PBE predicts that neutral Mo on the S site (next to 2 Mo and 1 W) in a sheet of W₂MoS₆ (simulation box of 27 atoms) has a net magnetic moment of the simulation cell (spin only) of 2 μB and a largest local magnetic moment (spin contribution) of 1.626 μB.
r2SCAN predicts that a neutral Te-on-Sb antisite in a sheet of ScSbSeTe2 (35-atom cell) has a net magnetic moment of the simulation cell (spin only) of 1 μB and a largest local magnetic moment (spin contribution) of 0.202 μB.
r²SCAN+rVV10 gives Ag at the Mn position in galaxite (manganese aluminate) (substitution level 1/8) (remark: doubtful: the moment doesn't fit the electron count, so bands are partly filled on this k-mesh) a net magnetic moment of the simulation cell (spin only) of 5.2 μB and a largest local magnetic moment (spin contribution) of 3.899 μB.
LDA predicts that a neutral vacant F site (next to 3 Li and 3 Na) in trigonal Na₂LiF₃ (P-3m1) (simulation box of 24 atoms) (remark: doubtful) has a net magnetic moment of the simulation cell (spin only) of 0.125 μB and a largest local magnetic moment (spin contribution) of 0.005 μB.
LDA gives Si substituting for Al (site 3 of 3) in GaAlN2 (P3m1) (16.7% Si) (remark: doubtful) a net magnetic moment of the simulation cell (spin only) of 0.147 μB and a largest local magnetic moment (spin contribution) of 0.137 μB.
PBE+D3 predicts that P at the Sn position in trigonal SrGaSnH (P3m1) (substitution level 1/9) (remark: doubtful) has a net magnetic moment of the simulation cell (spin only) of 0.000 μB and a largest local magnetic moment (spin contribution) of 0.000 μB.
rVV10 gives P at the O position (site 2 of 3) in molybdenum trioxide-II (substitution level 1/24) (remark: doubtful: the moment doesn't fit the electron count, so bands are partly filled on this k-mesh) a net magnetic moment of the simulation cell (spin only) of 0.760 μB and a largest local magnetic moment (spin contribution) of 0.060 μB.
SCAN predicts that Al at the C position in calcite calcium carbonate (R-3c) (25% Al-doped) has a net magnetic moment of the simulation cell (spin only) of 1 μB and a largest local magnetic moment (spin contribution) of 0.286 μB.
PBE gives neutral Ni on the Te site in cubic nickel ditelluride (NiTe₂) (Pa-3) (simulation box of 24 atoms) (remark: doubtful: the moment doesn't fit the electron count, so bands are partly filled on this k-mesh) a net magnetic moment of the simulation cell (spin only) of 0.918 μB and a largest local magnetic moment (spin contribution) of 0.513 μB.
LDA gives N at the O position in hexagonal HCdOCl (P6₃mc) (substitution level 1/8) a net magnetic moment of the simulation cell (spin only) of 1 μB and a largest local magnetic moment (spin contribution) of 0.223 μB.
PBEsol gives a neutral vacant K site in tetragonal potassium selenide (K₂Se) (I4/mmm) (24-atom supercell at +1.5% (001) epitaxial strain) a net magnetic moment of the simulation cell (spin only) of 1 μB and a largest local magnetic moment (spin contribution) of 0.107 μB.
PBEsol gives neutral Se on the Mo site (site 1 of 3) in orthorhombic WMo₃Se₈ (Pmm2) (simulation box of 24 atoms) (remark: doubtful: the moment doesn't fit the electron count, so bands are partly filled on this k-mesh) a net magnetic moment of the simulation cell (spin only) of 0.766 μB and a largest local magnetic moment (spin contribution) of 0.400 μB.
PBE gives a neutral vacant Ga site in trigonal GaAlP₂ (P3m1) (simulation box of 36 atoms) a net magnetic moment of the simulation cell (spin only) of 1.073 μB and a largest local magnetic moment (spin contribution) of 0.173 μB.
r2SCAN predicts that Cd at the In position in tetragonal Ba₃In₂O₅F₂ (I4/mmm) (substitution level 1/4) (remark: doubtful) has a net magnetic moment of the simulation cell (spin only) of 0.250 μB and a largest local magnetic moment (spin contribution) of 0.041 μB.
PBE predicts that P at the O position (next to 1 W) in tetragonal tungsten trioxide (P4/nmm) (-0.8% (001) epitaxial strain, dopant fraction 1/24) (remark: doubtful: the moment doesn't fit the electron count, so bands are partly filled on this k-mesh) has a net magnetic moment of the simulation cell (spin only) of 1.221 μB and a largest local magnetic moment (spin contribution) of 0.369 μB.
PBE+D3(BJ) predicts that Li at the Mg position (site 1 of 2) in monoclinic Mg₄ZnO₅ (C2/m) (12.5% Li-doped) (remark: doubtful: the moment doesn't fit the electron count, so bands are partly filled on this k-mesh) has a net magnetic moment of the simulation cell (spin only) of 0.900 μB and a largest local magnetic moment (spin contribution) of 0.155 μB.